A Zn atom (bonded to 4 O; 3.75 Å from the defect) at interstitial H (charge -1; as a hydroxyl; nearest metals Zn at 2.2 Å, Zn at 2.4 Å, In at 2.8 Å, Ga at 2.9 Å and Zn at 3.1 Å) in am-InGaZnO4 was studied in DFT (r2SCAN) (remark: such values missed their lab check; a learned potential made the glass; metals trap two of the electrons, and in HSE06 such forms are almost never as stable as charge +1; includes a lasting rearrangement of the glass), where its ⁶⁷Zn quadrupolar coupling constant C_Q equals 22.7 MHz and its electric-field-gradient (EFG) asymmetry η equals 0.63.

The (Al_Si + Li_i) complex in c-Si (in its lowest form at each charge) was studied in DFT (r2SCAN), where its lowest eigenvalue of the elastic dipole tensor in charge state 0 (positive for lattice expansion) equals 5.9 eV, its middle principal value of the elastic dipole tensor Pij at q = 0 (positive = expands the crystal) equals 5.9 eV and its elastic dipole tensor, max. principal value (q = 0, > 0 for expansion) equals 7.7 eV.